Simulation summary

Within r²SCAN+rVV10, tetragonal (P42/nmc) Hf0.5Zr0.5O2 with Be on 3.12% of the cation sites and compensating vacancies on 1.56% of the O sites (stress-free, one quasi-random Zr16Hf15BeO63 cell) (remark: this method missed its lab check; the tetragonal cell is distorted, and is tetragonal only on average; the cell is held, and may deform if free) is found to have an average clamped static dielectric constant of 40.3, a minimum principal static dielectric constant (clamped, constant strain) of 19.5, a middle principal static relative permittivity at fixed strain of 47.8 and a maximum principal value of the clamped static dielectric tensor (constant strain) of 53.7. Within ωB97M-V//r²SCAN+rVV10, the reaction Ru(tmm)(CO)3 → Ru(tmm)(CO)2* + CO (Ru(tmm)(CO)3 = tricarbonyl(trimethylenemethane)ruthenium) at a full inhibitor layer of 1,2,4-triazole (bound by triazole + NH2* → C2H2N3* + NH3; 3.4 per nm²), less one molecule per cell, on amorphous Si3N4 surface with 4.3 NH2 nm⁻² and 4.3 NH nm⁻² (1.16 nm² of surface per supercell) (remark: not checked against measurements; its edge-sharing tetrahedra may be unusually reactive; one patch of a glass that a learned potential made; the slab has a lower form) is found to have a transition-state energy referenced to the reactants at infinite separation of 0.92 eV, an activation energy Ea referenced to the adsorbed state of 1.78 eV, a ΔETS = ETS(with inhibitor) − ETS(without inhibitor), best site on each surface of 0.07 eV, a ΔE, separated reactants → adsorbed products of 0.15 eV and a reaction energy between isolated reactants and isolated products of 0.44 eV. SiF2I(ads) → SiFI(ads) + F(ads) on Si-terminated PtSi(011) (axes b < a < c) was studied in harmonic transition-state theory on RPBE//rev-vdW-DF2, where its log10 k_fwd (s⁻¹) at 200 °C equals 4.2, its log10 k_fwd (s⁻¹) at 300 °C equals 5.6, its log10 k_fwd (s⁻¹) at 400 °C equals 6.7 and its log10 of the reverse rate coefficient in s⁻¹ per surface site at 300 °C, for unit coverages of the reacting species equals 4.9. An O atom (bonded to 2 In, 1 Ga and 1 Zn; to 2 In and 1 Ga without the defect; 3.03 Å from the defect) at an O vacancy (charge +2; the missing O was bonded to 2 In, 1 Ga and 1 Zn; nearest metals In at 2.2 Å, Ga at 2.3 Å, In at 2.3 Å, Zn at 2.9 Å and Zn at 3.4 Å) in amorphous In-Ga-Zn-O (In:Ga:Zn = 2:1:3) was studied in HSE06 on r²SCAN geometries (remark: such values missed their lab check; a learned potential made the glass; includes a lasting rearrangement of the glass; the sign means little, as η is near 1), where its ¹⁷O quadrupolar coupling constant C_Q equals -4.52 MHz. Within r²SCAN-D4//PBE0-D3(BJ), the gas-phase reaction SiCl3(StBu) → SiCl3(SH) + Me2C=CH2 (remark: not checked against measurements) is found to have a reaction enthalpy at 298 K of 78.1 kJ mol⁻¹. A vacancy of Ga next to interstitial H in beta-Ga2O3 (C2/m) (in its lowest form at each charge) was studied in HSE06 (remark: the supercell may bias an open shell's anisotropy; not checked against measurements), where its formation energy relative to the unstrained crystal at -1.5% hydrostatic volume strain, charge -1, Fermi energy at the valence band edge equals -52 meV, its formation energy relative to the unstrained crystal at +1.5% hydrostatic volume strain, charge -1, Fermi energy at the valence band edge equals 36 meV, its strain-induced shift in formation energy under -2% in-plane biaxial strain on (001), q = -1, EF = E_VBM equals -312 meV, its strain-induced shift in formation energy under +2% in-plane biaxial strain on (001), q = -1, EF = E_VBM equals 188 meV, its ΔEf (q = -1, EF = E_VBM) at -1% strain under uniaxial stress along [100] equals -1 meV and its ΔEf (q = -1, EF = E_VBM) at +1% strain under uniaxial stress along [100] equals 0 meV. Within LAK on r²SCAN geometries, gallium-doped 4H-SiC (P6_3mc) containing 1.3×10²¹ cm⁻³ of substitutional Ga_Si (2.78% of that sublattice) (neutral dopant in a periodic supercell, hexagonal site with 4 C neighbors, undoped r2SCAN lattice parameters, 3m site symmetry, without SOC) (remark: the same calculation in HSE06 missed its lab check; another form is close in energy, and other methods may prefer it) is found to have a rigid-band c-axis hole optical mass of the dopant-free host at the same carrier concentration of 0.969 mₑ and an optical effective mass in the plane normal to c of the pure host with the Fermi level rigidly shifted to give the same hole density of 1.11 mₑ. Within B2GP-PLYP-D3(BJ)//ωB97X-D3(BJ), the gas-phase dissociation GeH2Et → GeH2 + C2H5 (remark: not checked against measurements) is found to have a 0 K bond dissociation energy of 2.02 eV. O_i defect in amorphous In-Ga-Zn oxide, cation ratio In:Ga:Zn = 10:1:1 (site that forms a peroxide in charge state 0, with one O bonded to In at 2.28 and 2.28 Å and the other to Ga at 1.92 Å and In at 2.23 and 2.60 Å) was studied in HSE06 (relaxed in HSE06) (remark: a learned potential made the glass; not checked against measurements, and a related check on crystals missed; the RPA puts such levels lower in energy; one site in one model; includes a lasting rearrangement of the glass), where its (0/2-) thermodynamic transition level below the conduction band edge equals 0.62 eV. Within r²SCAN-D4//PBE0-D3(BJ), the gas-phase reaction Zr(MeCp)2Me(OMe) → Zr(MeCp)2(OMe) + Me (remark: not checked against measurements) is found to have a bond dissociation enthalpy, ΔH_298 of 229.7 kJ mol⁻¹. Within r2SCAN, oxygen vacancy (V_O) close to the interface between amorphous HfO2 and amorphous InGaZn4O7 (site in the amorphous InGaZn4O7 film, 2.0 Å off interface 2, bonds to 1 gallium, 1 indium and 2 zinc) (remark: one site in one model; shallow levels aren't counted; the defect moves or rebonds away from this site; includes a wider rearrangement of the stack; a lower structure may be missing) is found to have a stable charge q between the valence and conduction band edges of a-InGaZn4O7 of 2 e. Within harmonic transition-state theory on RPBE//rev-vdW-DF2, Ru–CH2CCH2 bond cleavage in adsorbed Ru(CH2CCH2), giving Ru* + CH2CCH2*, on Ru(0001) is found to have a log10 k_fwd (s⁻¹) at 200 °C of 10.7, a log10 k_fwd (s⁻¹) at 300 °C of 11.2, a log10 k_fwd (s⁻¹) at 400 °C of 11.5 and a log10 of the reverse rate coefficient in s⁻¹ per surface site at 300 °C, for unit coverages of the reacting species of 10.1. The reaction C4H4N* + H2 → pyrrole + H* at a full inhibitor layer of pyrrole (bound by pyrrole + OH* → C4H4N* + H2O; 2.7 per nm²) on amorphous Al2O3 with 7.2 OH per nm² (1.11 nm² cell) was studied in r²SCAN+rVV10 (remark: this method missed its lab check on layers' densities and losses; one patch of a glass that a learned potential made; the slab has a lower form), where its ΔE, separated reactants → adsorbed products equals 0.85 eV, its reaction energy between isolated reactants and isolated products equals 1.58 eV and its product desorption energy equals 0.73 eV. Within HSE06, wurtzite Al0.67Sc0.33N with 16.7% Ga on the cation sublattice (zero stress, one Al24Sc16Ga8N48 special quasirandom structure (SQS)) (remark: this method missed its lab check) is found to have a computed band gap Eg (counting any defect levels) of 4.6 eV. Within r²SCAN+rVV10, the reaction Hf(NMe2)4 → C8H23HfN4* + H* (by C-H scission; Hf(NMe2)4 = tetrakis(dimethylamido)hafnium) at a full inhibitor layer of 3-hexyne (bound by hexyne → C6H9* + ½ H2; 2.7 per nm²), less one molecule per cell, on bare Cu(111) surface (1.48 nm² of surface per supercell) (remark: not checked against measurements; an unconfirmed saddle; the inhibitors move aside, over an unknown barrier) is found to have a transition-state energy referenced to the reactants at infinite separation of 0.11 eV and an activation energy Ea referenced to the adsorbed state of 1.04 eV. An O atom (bonded to 1 In and 2 Zn; to 1 In and 3 Zn without the defect; 2.44 Å from the defect) at an O vacancy (charge 0; the missing O was bonded to 1 Ga and 3 Zn; nearest metals Zn at 1.5 Å, Ga at 1.6 Å, Zn at 2.2 Å, Zn at 2.6 Å and Zn at 2.8 Å) in amorphous In-Ga-Zn-O (In:Ga:Zn = 1:1:4) was studied in LAK on r²SCAN geometries (remark: such values missed their lab check; a learned potential made the glass; includes a lasting rearrangement of the glass; the sign means little, as η is near 1), where its ¹⁷O quadrupolar coupling constant C_Q equals 4.32 MHz. The etch step (*O)SiF3 + CF2(g) → SiF3-CF2-*O (CF2 inserting into the Si-O back bond; once the site has reacted with 1 HF) on α-quartz SiO2(0001) with a geminal silanol density of 9.7 × 10^14 OH/cm² (periodic surface cell, 1.44 nm² in area) was studied in r²SCAN+rVV10, where its r(Si-C) at the TS, bond formed equals 1.89 Å, its r(O-C) at the TS, bond formed equals 1.96 Å, its silicon-oxygen distance in the transition-state geometry, for the bond that breaks equals 1.83 Å and its lower-bound estimate of the imaginary harmonic frequency at the transition state equals 109 cm-1. CH2CCHCCH2 adsorbed on Mo(111) was studied in rev-vdW-DF2, where its net atoms-in-molecules (AIM) charge of the adsorbate equals -1.67 e, its ΔΦ_ads at an area of 1.2 nm² per adsorbate equals -0.21 eV and its highest harmonic wavenumber of the adsorbate equals 3014 cm-1. Within a collision-limit estimate on ωB97M-V//PBE0-D3(BJ), the gas-phase reaction RhF → Rh + F (remark: not checked against measurements; spin-orbit coupling is treated only roughly; spin-contaminated; a ground state's spin is unsure; the program warned about an electronic state) is found to have an upper limit of log10 k∞ (k∞ in s⁻¹) at 200 °C of -30.1, an upper limit of log10 k∞ (k∞ in s⁻¹) at 300 °C of -22.2 and an upper limit of log10 k∞ (k∞ in s⁻¹) at 400 °C of -16.7. Li adatom defect on a suspended 1T-SnS2 monolayer was studied in dielectric-dependent range-separated hybrid r²SCAN, where its most stable charge state for EF at midgap equals 1 e, its highest thermodynamically stable charge state equals 1 e and its minimum stable defect charge q_min equals -1 e. Within ωB97X-D3(BJ), gaseous SbOF⁻ (doublet, anion of: fluorooxoantimony) is found to have a zero-point energy of 0.094 eV. the dissociation of adsorbed RuF4 into adsorbed RuF3 and adsorbed F on the Ru/Si-terminated (110) surface of CsCl-type RuSi was studied in harmonic transition-state theory on r²SCAN+rVV10//rev-vdW-DF2 (remark: the same calculation in rev-vdW-DF2 missed its lab check on barriers; the barrier may be too low, as DFT didn't follow the whole path; the barrier may be far too high, as the path may not begin at the reactant's lowest pose), where its log10 k_fwd (s⁻¹) at 200 °C equals 9.3, its log10 k_fwd (s⁻¹) at 300 °C equals 10.0, its log10 k_fwd (s⁻¹) at 400 °C equals 10.6 and its log10 of the reverse rate coefficient in s⁻¹ per surface site at 300 °C, for unit coverages of the reacting species equals 2.1. the reaction SiHF2-SiH3 + F⁻ (Si-Si cleavage, aqueous, Si cluster model) (explicit solvation by 3 further H2O, 1 mol dm⁻³ etchant, by an associative mechanism) was studied in DLPNO-CCSD(T)/CBS//B3LYP-D4 plus ωB97M-V/SMD solvation (remark: this method missed its lab check), where its ΔG(isolated reactants → IM3) at 25 °C (bond broken and new group on the center in IM3) equals 38.1 kJ mol⁻¹ and its relative free energy of the product complex (PC) at 25 °C, with the sum of the isolated reactants set to zero equals -128.8 kJ mol⁻¹. Within r²SCAN+rVV10, Hf0.5Zr0.5O2 + 6.25 at.% Sc (cation basis), orthorhombic Pbca, antipolar, with 1.56% of O sites empty to balance the dopant charge (-1% biaxial strain relative to the polar phase's (111) plane, lowest-energy orientation for this phase, one Hf15Zr15Sc2O63 SQS cell) (remark: not checked against measurements) is found to have an energy above the polar Pca2_1 film of -16.0 meV per formula unit. Within RPBE//rev-vdW-DF2, the surface dissociation step CHOH* + * → HCO* + H* on Co/Si-terminated CoSi2(110) (remark: not checked against measurements) is found to have a ΔrE for separately adsorbed species of -0.22 eV. Within scalar-relativistic MP2, the isolated neutral Kr–Pd diatomic system (lowest-lying state found, classical elastic scattering, repulsive part of the interaction, vs. relative kinetic energy) (remark: not checked against measurements) is found to have a diffusion cross section at 100 eV of 4.61 Å², a diffusion cross section at 300 eV of 3.00 Å², a diffusion cross section at 1000 eV of 1.69 Å² and a diffusion cross section at 3000 eV of 0.881 Å². Within PBEsol, C diffusion along the coincidence interface of Rh(111) with O-terminated α-quartz SiO2(0001) (matched at 13:4 surface cells, rotated by 13.9°, SiO2 strained by -1.5% and -1.5%) (remark: the same calculation in r2SCAN missed its lab check; an idealized interface) is found to have a total activation energy for diffusion along [-101] of 1.24 eV, a total activation energy for diffusion along [1-21] of 1.24 eV, a minimum activation energy over directions, referenced to bulk diffusion of -0.57 eV and a segregation-corrected activation energy difference, Qgb + E_seg − Q_bulk (easiest direction) of -1.31 eV. Within HSE06, interstitial Ta in diamond cubic Si (Fd-3m) (charge +1, spin 1, about C3v symmetry, nucleus: Si with 4 Si at 2.33 to 2.46 Å and 1 Ta at 2.44 Å, 2.44 Å from the atom with the most spin) (remark: the ground state is unsure; sensitive to the k-mesh; the isotropic part lacks core polarization) is found to have a ²⁹Si principal hyperfine coupling constant (smallest in magnitude) of 10.1 MHz, an intermediate-magnitude principal value of the ²⁹Si hyperfine tensor of 10.3 MHz and a largest-magnitude principal value of the ²⁹Si hyperfine tensor of 10.3 MHz. Within ωB97X-D3(BJ), the reactant complex of the gas-phase abstraction MoHCp(CO)3 + H → MoCp(CO)3 + H2 (S = 1/2) is found to have a length of the Mo–H bond that is cleaved in the reaction of 1.70 Å, a Mayer bond index of the Mo-H bond that the reaction cleaves of 0.72, a hydrogen–hydrogen distance for the bond formed by the reaction of 3.43 Å and a Mayer bond index for the H-H bond formed by the reaction of 0.00. Co at the Cu(111)/N-terminated wurtzite AlN(000-1) coincidence interface (substituting at the most open Cu lattice site, areal density one solute per 0.72 nm², 13:9 cell matching, rotation angle 13.9°, AlN in-plane strains of -2.2% and -2.2%) was studied in r2SCAN (remark: not checked against measurements; an idealized interface, with no sites tried inside the AlN), where its ΔE_seg (bulk Cu substitutional reference, negative = exothermic segregation) equals -0.06 eV. Within r²SCAN+rVV10, SiMe3(NMe2) adsorbed on bare monoclinic ZrO2(-111) (molecular adsorption, coverage 0.75 nm⁻²) is found to have a deformation energy of the substrate of 0.18 eV, an adsorbate deformation energy of 0.26 eV, an interaction term of the adsorption energy, with adsorbate and surface in their deformed geometries of -1.78 eV and a nonlocal correlation contribution to the adsorption energy (dispersion) of -0.56 eV. Within optB88-vdW//rev-vdW-DF2, BF3 adsorbed on the Ir (211) facet (remark: the same calculation in rev-vdW-DF2 missed its lab check) is found to have an adsorption energy E_ads (negative = bound) of -0.31 eV and a formation energy relative to HF(g), BH3(g) and H2(g) of -4.54 eV.